Simulation summary

Compound	Space group	System	Functional	Remark	Result
TiTa2AlC2	P6_3/mmc, #194	neutral V_C defect, 48 atoms per supercell	PBEsol	-	electronic density of states near the Fermi level (within about 0.4 eV) 0.292 states/eV per atom
Nb4Ru8LiIn3	Pm-3m	-	revTPSS	-	electronic density of states near the Fermi level (within about 0.4 eV) 0.621 states/eV per atom
Ga3B2P3Sb2	R3m	(11-20) surface, 3.8 Å film	LDA	-	IP 5.33 eV
MgHfZrPd	P4mm, #99	-	BLYP	-	electronic density of states near the Fermi level (within about 0.2 eV) 0.600 states/eV per atom; mean Fermi speed 4.399 10⁵ m/s
TaW2Mo2	R-3m, #166	(0001) surface plane, thickness t = 9.1 Å	vdW-DF-cx	-	calculated bandgap energy 0.00 eV
Pu2Ir	P31m, #157	Al_Ir defect (site 2 of 2), substituted fraction x = 1/9	PBEsol	-	a 7.412 Å; unit cell dimension c 4.229 Å; average bond length at the dopant site (9 nearest neighbors) 2.992 Å; change in average atomic volume 0.869 %
Ca4CoNiO6	C2/m, #12	-	BEEF-vdW	doubtful: it includes the strain energy of another functional's geometry	formation energy -2.30 eV/atom
MgZn2S3	Cmc2_1, #36	neutral V_Zn defect, 48-atom host supercell, chemical potentials taken from the elemental phases	PBEsol	doubtful	E_form 4.49 eV